## Nb2TiGeC4 [P3m1], on the lattice of Nb2TiSiC4
hybrid DFT (HSE06) results
density of states within about 0.2 eV of the Fermi level: 0.321 states/eV per atom

## CaLaZn [I4mm], uniaxially strained by +1.6% along [100], zero transverse strain
MACE-MPA-0 (machine-learned potential) results
energy relative to the unstrained cell: 1.298 meV/atom
uniaxial stress, positive in tension: 0.831 GPa

## Ca4Co3Ir3Pb2 [R-3m], +1% biaxial strain in the (0001) plane
DFT (r2SCAN) results
strain normal to the (0001) plane: -0.660 %

## H3Ru [Pm-3m]
WC results
elastic constant C44: 71.87 GPa
Poisson's ratio (Hill average): 0.302
longitudinal speed of sound in a polycrystal: 7.038 km/s
transverse speed of sound in a polycrystal: 3.750 km/s
elastic Debye temperature: 707.3 K

## ordered Sr0.5Ca0.5Te2 [P4/nbm], +0.8% uniaxial deformation along [110]
hybrid DFT (HSE06) results
calculated band gap: 0.8 eV

## Co3Hf2Si [P63/mmc]
hybrid DFT (HSE06) results
volume: 13 Å³/atom

## Ca2CrF10V [P-1], under 6 GPa pressure
DFT-PBEsol results
net magnetic moment: 0.4 μB/atom

## Al3B5PSb7 [Pmm2], -2.4% uniaxial deformation along [100]
r²SCAN+D3(BJ) results
density of states within about 0.4 eV of the Fermi level: 0.083 states/eV per atom

## L12 NiPt3
PET-OMat-S (machine-learned potential) results
formation energy: -0.1 eV/atom

## TaSi3CGe3 [P3m1]
rSCAN results
density of states within about 0.2 eV of the Fermi level: 0.265 states/eV per atom

## Ba2IrNiZn6 [R-3m], +2% uniaxial deformation along [1-100]
DFT (r2SCAN) results
volume: 22 Å³/atom

## BaCaGeS4 [P21/m]
LAK results
remark: doubtful: it includes the strain energy of another functional's geometry
formation energy: -1.7 eV/atom

## CaCu2Ga [R-3m]
optB86b-vdW results
calculated band gap: 0.0 eV

## Al2O6SnSr [P-3m1]
HSE06+D3 results
elastic constant C33: 319.3 GPa
elastic constant C44: 102.6 GPa
Poisson's ratio (Hill average): 0.337

## AgY4Zn [P4/mmm]
MACE-MPA-0 (machine-learned potential) results
elastic constant C44: 31.51 GPa
Poisson's ratio (Hill average): 0.284
longitudinal speed of sound in a polycrystal: 3.906 km/s
transverse speed of sound in a polycrystal: 2.145 km/s
elastic Debye temperature: 236.9 K

## HgIn4Pd [Imma]
BEEF-vdW results
remark: doubtful: it includes the strain energy of another functional's geometry
formation energy: -0.1 eV/atom

## ordered In0.125Ga0.375Al0.5N [P3m1], under 6 GPa pressure
SevenNet-0 (machine-learned potential) results
volume: 11 Å³/atom

## scheelite-type barium tungstate
DFT (r2SCAN) results
formation energy: -2.9 eV/atom
measured: formation enthalpy = -407.7 kcal/mol (298 K)

## NbMo3Co3 [P-6m2], -2.25% uniaxial strain along [11-20], other dimensions held
EV93 results
density of states within about 0.2 eV of the Fermi level: 0.966 states/eV per atom

## Cu2GaTi [Fm-3m]
GAM results
calculated band gap: 0.0 eV

## Pb2ZnSn3S6 [C2/m]
hybrid DFT (HSE06) results
onset of strong absorption (10 per μm): 1.488 eV
reflectance at 589 nm: 46.81 %
refractive index at 589 nm: 4.878
extinction coefficient at 589 nm: 1.461
refractive index at 193 nm: 1.075
extinction coefficient at 193 nm: 2.163

## BiCsHIn [P3m1]
MACE-MPA-0 (machine-learned potential) results
bulk modulus: 22 GPa

## Pd8Sn3 [C2/m], uniaxially strained by +4.5% along [100], zero transverse strain
hybrid DFT (HSE06) results
calculated band gap: 0.0 eV

## mercuric oxide [P3221], -1% uniaxial deformation along [11-20]
HSE06+D3 results
calculated band gap: 2.7 eV
measured: unstrained HgO (Pnma): band gap = 2.15 eV (300 K)